Simulation summary

At the HSE level, the point defect As$_\text{Nb}$ in double perovskite Sr$_2$AlNbO$_6$ (sublattice concentration 1/4) shows a calculated widest gap near the Fermi level of 4.510 eV and a calculated gap between filled and empty levels of 4.510 eV.